DFT results

DFT (r2SCAN) predicts that ordered Ga0.25Al0.75N(210) in Pmn21, orthorhombic has a surface energy per unit area of 2.27 J m⁻².
As measured, the (110) surface of InP (F-43m) has an electron affinity of 4.38 eV (single crystal, (110) face, photoelectric threshold minus gap) and an ionisation energy of 5.68 eV (single crystal, (110) face, photoelectric threshold). r²SCAN+rVV10 gives zinc-blende InP(110) in F-43m, cubic a CBM depth below vacuum (semi-local functional) of 4.32 eV and an ionisation potential from a semi-local functional of 5.38 eV.
r²SCAN+rVV10 predicts that Cs2NaSbBr6 in Fm-3m, cubic has a magnetization M of 0.00 μB/atom.
DFT (r2SCAN) gives Co2FeAl in Fm-3m a shear modulus of 121 GPa and a Young's modulus (Y) of 303 GPa.
DFT (r2SCAN) gives RhCu3H in C2/m, monoclinic a V/N of 10.3 Å³/atom.
HSEsol predicts that RbKNaTlF6 in P21, monoclinic has a V/N of 17.8 Å³/atom.
DFT (r2SCAN) gives MgPt8 in I4/mmm, tetragonal a V/N of 15.2 Å³/atom.
r²SCAN+rVV10, averaged at 300 K gives ScSbO4 in Pnc2, orthorhombic a direction-averaged hole mass of 4.05 m0.
DFT (r2SCAN) gives Ba3ZnO4 in Pmm2 a shear modulus of 31 GPa and a Young's modulus (Y) of 82 GPa.
DFT (r2SCAN) predicts that PbLu2S4 in Fd-3m, cubic has a heat of formation of -1.81 eV atom⁻¹.
r²SCAN+rVV10 gives RbAu in F-43m, cubic a heat of formation of 0.05 eV atom⁻¹.
DFT (r2SCAN) gives Co2NiPt3(12-1) in P21/m, monoclinic a surface energy per unit area of 1.78 J m⁻².